[DFT-PBEsol] AgGa₂SbTe₂ (space group I4̄m2, #119): bulk modulus K = 49 GPa
[DFT-r2SCAN] TiPtSi (space group Pnma): bulk modulus K = 204 GPa
[EAM (force field)] Ti-W-Pd compound Ti₂WPd (space group P4/mmm, #123): bulk modulus K = 187 GPa
[SevenNet-l3i5 (machine-learned potential)] CsCO3 (space group R-3c): bulk modulus K = 13 GPa
[PET-OMat-S (machine-learned potential)] ordered CaZn₀.₅Cd₁.₅GaAl (space group C2, #5): bulk modulus K = 50 GPa
[DFT-PBEsol] ZrTiAu (space group Imma): bulk modulus K = 144 GPa
[DFT-PBEsol] Na3Ca3P2Sb (space group P-62m): bulk modulus K = 41 GPa
[DFT-PBEsol] gold indium antimonide Au₄In₇Sb (space group P4̄3m, #215): bulk modulus K = 71 GPa
[HISS] CaGa₂S₂Te₂ (space group C2, #5): bulk modulus K = 33 GPa
[DFT (LDA)] GeOSc₃ (space group Pm3̄m, #221): bulk modulus K = 125 GPa
[PET-MAD-S 1.6 (machine-learned potential)] magnesium lanthanum nitride MgLa₂N₂ (space group I4/mmm, #139): bulk modulus K = 92 GPa
[PET-MAD-S 1.6 (machine-learned potential)] zirconium tantalum aluminum carbide ZrTaAlC (space group P6̄m2, #187): bulk modulus K = 137 GPa
[SevenNet-0 (machine-learned potential)] CaY2InN (space group P4/mmm): bulk modulus K = 66 GPa
[EAM (force field)] Pd2CoAu (space group P4/mmm): bulk modulus K = 184 GPa
[PET-OMat-S+D3(BJ) (machine-learned potential)] magnesium vanadium iodide MgV₂I₆ (space group C2/m, #12): bulk modulus K = 23 GPa
[PET-OMat-S (machine-learned potential)] ordered BaS₀.₂Se₀.₈ (space group Immm, #71): bulk modulus K = 36 GPa
[DFT-PBEsol] HgPbSSe (space group P3m1, #156): bulk modulus K = 49 GPa
[PET-MAD-S 1.6 (machine-learned potential)] La-Ag-Au compound La₂AgAu (space group Amm2, #38): bulk modulus K = 56 GPa
[SevenNet-0 (machine-learned potential)] GaNaSSe (space group I2₁2₁2₁, #24): bulk modulus K = 29 GPa
[DFT-PBEsol] CFLaN₂ (space group Cmcm, #63): bulk modulus K = 106 GPa
[MACE-MPA-0 (machine-learned potential)] Au-In-Sn compound Au₆InSn (space group P6̄m2, #187): bulk modulus K = 95 GPa
[MACE-MPA-0 (machine-learned potential)] manganese osmium silicide MnOsSi₄ (space group P4/mmm, #123): bulk modulus K = 200 GPa
[PET-OMat-S (machine-learned potential)] Ca3VO4 (space group Cmmm) (remark: not the ground state): bulk modulus K = 113 GPa
[EAM (force field)] CoCuPt8 (space group Cmmm): bulk modulus K = 256 GPa